DFT results

Co2IrPt2 [I4/mmm] by r2SCAN => net magnetic moment 0.00 μB/atom
BiPb2Te4 [C2/m] by r2SCAN+rVV10 => net magnetic moment 0.00 μB/atom
BrCl2In [C2/c] by r2SCAN+rVV10 => net magnetic moment 0.00 μB/atom
C13Co4GeO13 [P-1] by r2SCAN+rVV10 => net magnetic moment 0.00 μB/atom